DFT results

## the reaction Ru(PhEt)(chd)* → Ru(chd)* + PhEt* on Ru(10-15), PhEt: ethylbenzene, chd: 1,3-cyclohexadiene
harmonic transition-state theory on r2SCAN+rVV10//rev-vdW-DF2 results
remark: the same calculation in rev-vdW-DF2 missed its lab check on barriers; a bond is so stretched that an adsorbate may be little more than its pieces; the barrier may be too low, as DFT didn't follow the whole path
log10(k1/s⁻¹), forward step, T = 200 °C: 11.2
log10(k1/s⁻¹), forward step, T = 300 °C: 11.5
log10(k1/s⁻¹), forward step, T = 400 °C: 11.8

## CH₃C(O)CC(CH₃)O* + O* -> CH₃C(O)CC(CH₂)O* + OH* on Mo (110)
harmonic transition-state theory on RPBE//rev-vdW-DF2 results
common logarithm of the rate constant of the forward reaction in s⁻¹ per site, at 200 °C and unit coverages: -4.4
common logarithm of the rate constant of the forward reaction in s⁻¹ per site, at 300 °C and unit coverages: -1.6
common logarithm of the rate constant of the forward reaction in s⁻¹ per site, at 400 °C and unit coverages: 0.4
lg(k_rev/s⁻¹) at 300 °C, site-normalised, unit coverages: 8.5